First-principles data

formula  space group  system  method  result
La₃Ga₃Al₈  No. 71  -  HSE  DOS near E_F (about ±0.4 eV) 0.276 states/eV per atom
ScIrRh6  Fm-3m  Zr substituting for Sc, 1 in 4  BLYP  DOS near E_F (about ±0.4 eV) 0.939 states/eV per atom
ZrTa₃C₄  No. 12  -  SCAN  DOS near E_F (about ±0.4 eV) 0.287 states/eV per atom
A15 Nb₃Au  -  Sb_Nb defect, 4.17% Sb doping  GGA-PBEsol  DOS near E_F (about ±0.4 eV) 1.069 states/eV per atom
Mn2Rh3Sb  P-3m1  Cu substituting for Mn, 1 in 12  r²SCAN  DOS near E_F (about ±0.4 eV) 0.331 states/eV per atom; spin polarization near the Fermi level 36.52 %; net spin magnetisation per cell 54.06 μ_B; largest single-site spin moment (m_max) 3.978 μ_B
Ca₃CuIn₃Si₂  No. 157  neutral Oᵢ defect, periodic cell with 27 atoms  OFR2  DOS near E_F (about ±0.4 eV) 0.281 states/eV per atom
Zr₃TiWSi₃  No. 188  Hf_Zr defect, 1 of 12 replaced  r²SCAN-L  DOS near E_F (about ±0.4 eV) 0.597 states/eV per atom
NbPd₅  No. 12  -  r²SCAN  DOS near E_F (about ±0.4 eV) 0.745 states/eV per atom